First-principles data

Crystal; Space group; System; Theory; Result
Nb2Pd3; Immm; -3% uniaxial strain along [010]; MACE-MPA-0 (machine-learned potential); V/N 16.0 Å³/atom
In2Al2AsSb3; No. 25; at the lattice parameters of In2Ga2AsSb3; r2SCAN meta-GGA; lowest zone-center optical phonon frequency (negative if imaginary) 43.52 cm⁻¹